Simulation summary

Q: What does HSE06 give for the (110) surface of Ti4CoPd (P4/mmm) (8.5 Å film)?
A: The electronic DOS in a window of about ±0.2 eV centered on the Fermi energy is 0.474 states/eV per atom, the spin polarization near the Fermi level is 0.71 % and the maximum spin magnetic moment on a single atom is 1.762 μ_B.

Q: What does r²SCAN give for La8SbPTe6 (C2/m)?
A: The formation energy per atom is -1.82 eV atom⁻¹.

Q: What does r²SCAN+rVV10 give for FeRhS4 (#14) (remark: doubtful: it includes the strain energy of another functional's geometry)?
A: The formation energy per atom is -0.60 eV atom⁻¹.

Task: estimate the r²SCAN result for Ti4P3 (I-43d).
Answer: electronic DOS in a window of about ±0.4 eV centered on the Fermi energy 0.663 states/eV per atom

Task: estimate the r²SCAN result for a (10-10)-oriented surface of Ta2Fe3Ga (#194) (thickness t = 12.5 Å).
Answer: E_surf 2.98 J/m^2

Q: What does BLYP give for neutral H_i in ZrInSb2 (#38) (24-atom simulation cell)?
A: The electronic DOS in a window of about ±0.4 eV centered on the Fermi energy is 0.355 states/eV per atom.

Task: estimate the HISS result for a (110)-oriented surface of Ca3CuN2O (#123) (thickness t = 4.9 Å) (remark: doubtful: it includes the strain energy of another functional's geometry).
Answer: E_surf 0.71 J/m^2

Q: What does r²SCAN+rVV10 give for a (11-20)-oriented surface of MoZnInF6 (#149) (thickness t = 8.2 Å) (remark: doubtful: it includes the strain energy of another functional's geometry)?
A: The E_surf is 0.61 J/m^2.

Q: What does PBEsol+DMFT give for neutral V_Cu (site 1 of 2) in Zr4FeCu3 (#123) (32-atom simulation cell)?
A: The largest long-lived d-shell local moment in the paramagnetic state is 0.701 μ_B and the max. instantaneous d moment is 1.844 μ_B.

Q: What does r²SCAN give for B_C (site 6 of 7) in Hf3Ta4C7 (#8) (1 out of 21)?
A: The length of lattice vector a is 5.560 angstrom, the unit cell dimension b is 3.211 angstrom, the c is 18.44 angstrom, the average distance from the impurity site to the 6 nearest atoms is 2.297 angstrom and the volumetric strain based on volume per atom is 0.438 %.

Q: What does r²SCAN give for Zn_Cu in Au5CuBi (#123) (1 out of 4)?
A: The length of lattice vector a is 3.987 angstrom, the c is 8.659 angstrom, the average distance from the impurity site to the 12 nearest atoms is 2.849 angstrom and the volumetric strain based on volume per atom is 0.466 %.

Q: What does r²SCAN give for ordered Al0.75Ga0.25As (#215)?
A: The formation energy per atom is -0.59 eV atom⁻¹.